monoclinic HfO2 (space group P21/c), Nb on Hf's site next to a vacancy of O, charge -1, spin 1, on the O site with 4 Hf at a mean 2.20 Å, about C1 symmetry, nucleus: Nb with 6 O at 2.12 to 2.26 Å, part of the defect and with the most spin
functional: r2SCAN on HSE06 geometries
remark: transition-metal guests' couplings missed their lab check; the orbital term is left out, and may be large; in a test radical the isotropic part was over 25% off the all-electron value
anisotropic hyperfine constant b of ⁹³Nb (A∥ = a + 2b): 21.6 MHz

monoclinic zirconium dioxide, Sc_Zr-Nb_Zr complex, charge -1, spin 1/2, about C1 symmetry, nucleus: Nb with 7 O at 1.96 to 2.31 Å, part of the defect and with the most spin
functional: r2SCAN on HSE06 geometries
remark: transition-metal guests' couplings missed their lab check; the orbital term is left out, and may be large; in a test radical the isotropic part was over 25% off the all-electron value
anisotropic hyperfine constant b of ⁹³Nb (A∥ = a + 2b): 98.4 MHz

β-silicon nitride, Nb_Si, charge -1, spin 1, about Cs symmetry, nucleus: Nb with 5 N at 1.96 to 2.60 Å, part of the defect and with the most spin
functional: HSE
remark: transition-metal guests' couplings missed their lab check; the orbital term is left out, and may be large
anisotropic hyperfine constant b of ⁹³Nb (A∥ = a + 2b): 33.8 MHz